First-principles data

PET-MAD, on structures that it relaxed and DFT didn't predicts that monoclinic Ca2Mn3O8(31-1) (C2/m) (remark: on (31−1), C next to Mn, H to O) has a co-adsorption energy of neighbouring CH4 fragments from a machine-learning interatomic potential at its own optimised geometries of 0.79 eV. PET-MAD, on structures that it relaxed and DFT didn't predicts that triclinic WTe3O12(110) (P-1) (remark: on (110), nearest to O and Te) has a co-adsorption energy of neighbouring CH4 fragments from a machine-learning interatomic potential at its own optimised geometries of -2.34 eV.